First-principles data

When Ti diffusing by the vacancy mechanism in tantalum mononitride (#187) (on Ta's site, paired with a vacancy of Ta) is calculated with PBEsol on r2SCAN geometries (remark: not checked against measurements), the solute-vacancy binding energy (positive if they attract) is 0.07 eV.
When Cu diffusing by the vacancy mechanism in zirconium mononitride (#225) (on Zr's site, paired with a vacancy of Zr) is calculated with r²SCAN (remark: not checked against measurements), the solute-vacancy binding energy (positive if they attract) is 0.21 eV.
We ran r²SCAN on Ge migration by the vacancy mechanism in Ti2N (P42/mnm) (on Ti's site, paired with a vacancy of Ti) (remark: not checked against measurements; the host rearranges differently round the pair and the lone vacancy) and found that its solute-vacancy binding energy (positive if they attract) is 1.44 eV.
We ran r²SCAN on Co diffusing by the vacancy mechanism in niobium diboride (#191) (on Nb's site, paired with a vacancy of Nb) (remark: not checked against measurements; the ideal crystal is unstable in this method) and found that its solute-vacancy binding energy (positive if they attract) is -0.01 eV.
We ran RPBE on r2SCAN geometries on Ta diffusing by the vacancy mechanism in dimolybdenum nitride (#141) (on Mo's site, paired with a vacancy of Mo) (remark: not checked against measurements; the host's order may not be its lowest; the perfect host can distort, which makes this less sure; the ideal crystal is unstable in this method) and found that its solute-vacancy binding energy (positive if they attract) is 0.07 eV.
When W diffusing by the vacancy mechanism in divanadium nitride (#162) (on V's site, paired with a vacancy of V) is calculated with optB86b-vdW on r2SCAN geometries (remark: not checked against measurements), the solute-vacancy binding energy (positive if they attract) is 0.27 eV.
We ran optB86b-vdW on r2SCAN geometries on Mn diffusing by the vacancy mechanism in tantalum disilicide (#180) (on Ta's site, paired with a vacancy of Ta) (remark: not checked against measurements) and found that its solute-vacancy binding energy (positive if they attract) is 0.27 eV.
We ran PBEsol on r2SCAN geometries on Al migration by the vacancy mechanism in MoN (Pnma) (on Mo's site, paired with a vacancy of Mo, axes b < c < a) (remark: not checked against measurements; the perfect host can distort, which makes this less sure; a structure wasn't relaxed in its final electronic state) and found that its solute-vacancy binding energy (positive if they attract) is 0.44 eV.
We ran RPBE on r2SCAN geometries on Co diffusing by the vacancy mechanism in titanium mononitride (#225) (on Ti's site, paired with a vacancy of Ti) (remark: not checked against measurements) and found that its solute-vacancy binding energy (positive if they attract) is 0.05 eV.
We ran RPBE on r2SCAN geometries on Li diffusing by the vacancy mechanism in pentatitanium trisilicide (#193) (on Ti's site, paired with a vacancy of Ti) (remark: not checked against measurements) and found that its solute-vacancy binding energy (positive if they attract) is 0.08 eV.
We ran r²SCAN on Al diffusing by the vacancy mechanism in tungsten silicide (#139) (on Si's site, paired with a vacancy of Si) (remark: not checked against measurements; may not be converged with the cell's size) and found that its solute-vacancy binding energy (positive if they attract) is -0.23 eV.
When Na migration by the vacancy mechanism in NiSi (Pnma) (on Si's site, paired with a vacancy of Si, axes b < a < c) is calculated with RPBE on r2SCAN geometries (remark: not checked against measurements), the solute-vacancy binding energy (positive if they attract) is 0.01 eV.